Computed values

According to r²SCAN+rVV10 with HSE06 band edges, a missing Al atom (V_Al) in GaAl4Sb5 in Imm2 (4d site at (0, 0.4, 0.0)) (remark: further charges may be stable) has an unpaired-spin count for q = +1 of 0.00, an unpaired-spin count for q = -1 of 2, an unpaired-spin count for q = -2 of 1 and an unpaired-spin count for q = -3 of 0.00.